zirconium vanadium ruthenium silicide ZrVRuSi<sub>2</sub> (space group I-4m2, #119) by SevenNet-0 (machine-learned potential) (remark: without LO-TO splitting) → highest Γ-point phonon frequency 523 1/cm
SrCaCu2O4 (space group P4/mmm) by AM05 → density of electronic states g(E) within roughly 0.2 eV on either side of the Fermi level 0.185 states/eV per atom
Sn<sub>3</sub>GeSSe<sub>7</sub>, 2D sheet, ε<sub>biax</sub> = +2% in plane by PBEsol → mean nearest-neighbour distance 2.629 Å, geometric thickness (center to center of the outermost atoms) 3.243 Å, shortest S–neighbor distance in the first coordination shell 2.425 Å, first-shell S bond distance (max.) 2.618 Å
beta-Sn (space group I41/amd), -2.4% uniaxial strain along [110] by PBEsol → frequency of the lowest Γ-point optical mode (negative values denote imaginary frequencies) 49.89 1/cm
Mg2TiSn3O10 (space group Cm), +0.75% biaxial strain in the (001) plane by rigid-ion Morse (force field) → atomic volume 12.8 A^3/atom
hafnium oxide HfO<sub>2</sub> (space group Pbcn, #60) by PBEsol → static dielectric constant ε<sub>0</sub> 23.0 [experiment: HfO2 (phase not stated): static permittivity 25 (298 K)]
PbZnNCl (space group P3m1, #156) by PET-OMat-S+D3(BJ) (machine-learned potential) → atomic volume 22.4 A^3/atom
hexagonal GaP by PET-OMat-S (machine-learned potential) → frequency of the lowest Γ-point optical mode (negative values denote imaginary frequencies) 69.93 1/cm
rock salt TiC (space group Fm-3m, #225), +2% [001] uniaxial strain, lateral dimensions fixed by MACE-MPA-0 (machine-learned potential) → energy relative to the unstrained structure 7.076 meV/atom, longitudinal stress in uniaxial tension (+) or compression (−) 10.73 GPa
Y4SiO8 (space group C2/m), at 1.5 GPa by revTPSS → computed direct band gap 3.729 eV
Al<sub>3</sub>PAs<sub>2</sub> (space group P3m1, #156), ε<sub>biax</sub> = +1.2% in the (0001) plane by PBEsol → energy relative to the unstrained structure 3.172 meV/atom, avg. in-plane stress (+ = tension) 1.937 GPa
VSiC2 (space group P3m1) by RPBE → density of electronic states g(E) within roughly 0.4 eV on either side of the Fermi level 0.510 states/eV per atom